First-principles data

- aluminum nitride (AlN) (No. 186), ordered alloy with boron at a site fraction x = 1/2 on the aluminum sublattice, wurtzite phase, neutral AlBN$_{2}$ cell with P3m1 symmetry, B ordered in complete (0001) layers: r²SCAN mean lattice parameter ⟨a⟩ (host-cell basis) 2.858 angstrom, c$_{avg}$ (host-cell basis) 4.646 angstrom, (V$_{alloy}$ − V$_{host}$) per B atom -8.7 Å^3
- Si (Fd-3m), ordered alloy with Te on 1 of 16 Si sites, neutral Si15Te cell of symmetry F-43m: RPBE mean lattice parameter ⟨a⟩ (host-cell basis) 5.562 angstrom
- germanium (Ge) (No. 227), ordered alloy with magnesium at a site fraction x = 1/16 on the germanium sublattice, neutral Ge$_{15}$Mg supercell, space group F$\bar{4}$3m: GGA-PBEsol mean lattice parameter ⟨a⟩ (host-cell basis) 5.726 angstrom
- GaAs (F-43m), ordered alloy with Sc on 1 of 8 Ga sites, neutral Ga7ScAs8 cell of symmetry F-43m: GGA-PBEsol mean lattice parameter ⟨a⟩ (host-cell basis) 5.722 angstrom